Ca2ZrTiO6 in Amm2; DFT-PBE (remark: doubtful); direction-averaged hole mass m_h (harmonic mean) 1.691 m_e
WMo3O12, sheet, +1% biaxial strain in its plane; DFT-r2SCAN; direction-averaged hole mass m_h (harmonic mean) 1.202 m_e; E_strain 0.222 meV atom⁻¹; average in-plane stress σ_2D (+ tensile, − compressive) 1.652 N/m
Zr3Hf2O10 in No. 166, uniaxially strained by -1% along [0001]; DFT-PBE; direction-averaged hole mass m_h (harmonic mean) 0.718 m_e; E_strain 0.666 meV atom⁻¹; uniaxial stress (tension positive) -1.802 GPa
SiP, 2D sheet, strained +1% along both in-plane axes; DFT-PBEsol; direction-averaged hole mass m_h (harmonic mean) 0.485 m_e; E_strain 1.936 meV atom⁻¹; average in-plane stress σ_2D (+ tensile, − compressive) 1.057 N/m
TiZrBa2O6 in No. 25, biaxial ε_∥ = -2%, (001) plane; DFT-PBE (remark: doubtful); direction-averaged hole mass m_h (harmonic mean) 1.270 m_e
GaInAg2S4 in No. 82, [001]–[100] shear strain: +1.8%; DFT-PBE; direction-averaged hole mass m_h (harmonic mean) 0.318 m_e; E_strain 0.577 meV atom⁻¹; shear stress σ_s 0.445 GPa
InGaO3 in R3c; AM05; direction-averaged hole mass m_h (harmonic mean) 1.530 m_e
In2GaN3 in Cm, -1% biaxial strain in the (010) plane; DFT-PBEsol (remark: doubtful: the gap is so narrow that the bands may be inverted); direction-averaged hole mass m_h (harmonic mean) 0.123 m_e
HfSn2S6 in No. 164; DFT (LDA) (remark: doubtful); direction-averaged hole mass m_h (harmonic mean) 0.799 m_e
Hf2CaSr2O7 in No. 107, external pressure of 1.5 GPa; DFT-PBE; direction-averaged hole mass m_h (harmonic mean) 1.381 m_e
cubic perovskite PbSnO3 in Pm-3m; DFT-PBEsol (remark: doubtful); direction-averaged hole mass m_h (harmonic mean) 1.411 m_e
GaScCu2O4 in No. 164; DFT-PBE (remark: doubtful); direction-averaged hole mass m_h (harmonic mean) 1.154 m_e